Compound	Space group	Functional	Result
Rb4NaPu3O8	C2/m, #12	r2SCAN+U	Rb 4p orbital occupancy per atom 5.9; DOS-weighted average of E − E$_{VBM}$ over occupied Rb 4p states -12.63 eV; Pu 6d orbital occupancy per atom 1.4; DOS-weighted average of E − E$_{VBM}$ over occupied Pu 6d states -4.36 eV; Pu 5f orbital occupancy per atom 5.0; DOS-weighted average of E − E$_{VBM}$ over occupied Pu 5f states -1.98 eV
Na$_2$LaAtO$_6$	R$\bar{3}$, rhombohedral	r2SCAN	La 5d orbital occupancy per atom 1.2; DOS-weighted average of E − E$_{VBM}$ over occupied La 5d states -2.33 eV; La 4f orbital occupancy per atom 0.2; DOS-weighted average of E − E$_{VBM}$ over occupied La 4f states -1.24 eV; At 6p orbital occupancy per atom 1.5; DOS-weighted average of E − E$_{VBM}$ over occupied At 6p states -4.92 eV
CsNaHfO$_3$	Cmcm, orthorhombic	r2SCAN	Cs 5p orbital occupancy per atom 5.9; DOS-weighted average of E − E$_{VBM}$ over occupied Cs 5p states -6.98 eV; Hf 5d orbital occupancy per atom 1.9; DOS-weighted average of E − E$_{VBM}$ over occupied Hf 5d states -2.28 eV; O 2p orbital occupancy per atom 5.1; DOS-weighted average of E − E$_{VBM}$ over occupied O 2p states -1.44 eV
sulfuryl dichloride	Fdd2, orthorhombic	r2SCAN+rVV10	S 3p orbital occupancy per atom 1.6; DOS-weighted average of E − E$_{VBM}$ over occupied S 3p states -5.70 eV; Cl 3p orbital occupancy per atom 5.1; DOS-weighted average of E − E$_{VBM}$ over occupied Cl 3p states -1.40 eV; O 2p orbital occupancy per atom 4.7; DOS-weighted average of E − E$_{VBM}$ over occupied O 2p states -2.44 eV
FePtPaO$_6$	P$\bar{3}$1c, trigonal	r2SCAN+U	Fe 3d orbital occupancy per atom 5.6; DOS-weighted average of E − E$_{VBM}$ over occupied Fe 3d states -6.18 eV; Pt 5d orbital occupancy per atom 7.6; DOS-weighted average of E − E$_{VBM}$ over occupied Pt 5d states -3.96 eV; Pa 6d orbital occupancy per atom 1.5; DOS-weighted average of E − E$_{VBM}$ over occupied Pa 6d states -4.08 eV
CH$_4$EuNaO$_7$P$_2$	P2$_1$/c, monoclinic	r2SCAN+rVV10	C 2p orbital occupancy per atom 3.6; DOS-weighted average of E − E$_{VBM}$ over occupied C 2p states -4.04 eV; P 3p orbital occupancy per atom 1.2; DOS-weighted average of E − E$_{VBM}$ over occupied P 3p states -4.77 eV; O 2p orbital occupancy per atom 5.0; DOS-weighted average of E − E$_{VBM}$ over occupied O 2p states -2.60 eV
MnPt$_3$	I4/mmm, tetragonal	r2SCAN	Mn 3d orbital occupancy per atom 5.5; Mn 3d-band center vs. E$_F$ (occupied states) -3.03 eV; Pt 5d orbital occupancy per atom 9.0; Pt 5d-band center vs. E$_F$ (occupied states) -3.47 eV
Ti$_3$Rh$_2$Ga$_3$	P$\bar{6}$2m, hexagonal	r2SCAN	Ga 4p orbital occupancy per atom 2.3; Ga 4p-band center vs. E$_F$ (occupied states) -3.23 eV
BaPt$_4$Sn$_{12}$	Im$\bar{3}$, cubic	r2SCAN	Sn 5p orbital occupancy per atom 2.6; Sn 5p-band center vs. E$_F$ (occupied states) -2.81 eV
Y$_4$Ni$_3$Ga	Pmm2, orthorhombic	r2SCAN	Y 4d orbital occupancy per atom 2.1; Y 4d-band center vs. E$_F$ (occupied states) -1.89 eV; Ni 3d orbital occupancy per atom 8.9; Ni 3d-band center vs. E$_F$ (occupied states) -1.82 eV; Ga 4s orbital occupancy per atom 1.2; Ga 4s-band center vs. E$_F$ (occupied states) -6.58 eV
CmHPo	P$\bar{6}$m2, hexagonal	r2SCAN	Cm 6d PDOS per atom integrated over occupied states 2.1; mean energy of filled Cm 6d states referenced to the top of the valence band -2.34 eV; Cm 5f PDOS per atom integrated over occupied states 7.1; mean energy of filled Cm 5f states referenced to the top of the valence band -3.01 eV; H 1s orbital occupancy per atom 1.2; DOS-weighted average of E − E$_{VBM}$ over occupied H 1s states -3.13 eV
C$_3$H$_5$NO$_2$SZn	P2$_1$2$_1$2$_1$, orthorhombic	r2SCAN+rVV10	C 2p orbital occupancy per atom 2.4; DOS-weighted average of E − E$_{VBM}$ over occupied C 2p states -5.43 eV; O 2p orbital occupancy per atom 4.7; DOS-weighted average of E − E$_{VBM}$ over occupied O 2p states -3.33 eV; S 3p orbital occupancy per atom 4.6; DOS-weighted average of E − E$_{VBM}$ over occupied S 3p states -1.82 eV